Computed values

formula, system, theory, remark, result
bare RuAl(110), "surface Ru atom (bonded to 6 Al and 4 Ru, and to 2 C of the adsorbate; 0.2 Å above the adsorbate-free surface's top heavy atom; one of 2 alike) beside intact adsorbed CpH, coverage 1.00 per nm²", PBEsol ΔSCF on r²SCAN+rVV10 geometries, "its lab check passed, but had no case like this", core-level Ru 3d5/2 binding-energy shift (relative to the substrate's own line) 0.27 eV
(101)-oriented α-cristobalite SiO2 with a single-silanol surface concentration of 4.9 × 10¹⁴ cm⁻², "Ru atom (in C7H11Ru; bonded to 5 C, and to 2 O of the surface) of the adsorbed product of the step O-H* + Ru(EtCp)(dmpd) → O-Ru(dmpd)* + EtCpH (dmpd = 2,4-dimethylpentadienyl), coverage 0.61 per nm²", r²SCAN ΔSCF on r²SCAN+rVV10 geometries, not checked against measurements; the product may have lower forms; less sure for a transition metal in a compound, core-level Ru 3d5/2 binding-energy shift (relative to Ru bonded to 10 C in gaseous Ru(EtCp)(dmpd)) 0.93 eV; initial-state part of the Ru 3d5/2 shift (relative to Ru bonded to 10 C in gaseous Ru(EtCp)(dmpd)) 1.10 eV; final-state (screening) part of the Ru 3d5/2 shift (relative to Ru bonded to 10 C in gaseous Ru(EtCp)(dmpd)) -0.17 eV
uncovered (0001) face of ruthenium, "Ru atom (in O3Ru; bonded to 3 O, and to 2 Ru of the surface) of the adsorbed product of the step RuO4 → RuO3* + O*, coverage 0.99 per nm²", r²SCAN ΔSCF on r²SCAN+rVV10 geometries, not checked against measurements; the product may have lower forms; less sure for a transition metal in a compound, "core-level Ru 3d5/2 binding-energy shift (relative to Ru bonded to 4 O in gaseous RuO4, after adding the adsorbate-free surface's work function) -8.96 eV; initial-state part of the Ru 3d5/2 shift (relative to Ru bonded to 4 O in gaseous RuO4, after adding the adsorbate-free surface's work function) -4.66 eV; final-state (screening) part of the Ru 3d5/2 shift (relative to Ru bonded to 4 O in gaseous RuO4, after adding the adsorbate-free surface's work function) -4.30 eV"
"O-covered Ir(111) (0.25 ML, fcc sites, 2×2)", "Ru atom (in C5H5Ru; bonded to 5 C, and to O and 3 Ir of the surface) of the adsorbed product of the step RuCp2 → Ru(C5H5)* + C5H5*, coverage 0.98 per nm²", PBEsol ΔSCF on r²SCAN+rVV10 geometries, not checked against measurements; the product may have lower forms; less sure for a transition metal in a compound, "core-level Ru 3d5/2 binding-energy shift (relative to Ru bonded to 10 C in gaseous RuCp2, after adding the adsorbate-free surface's work function) -0.09 eV"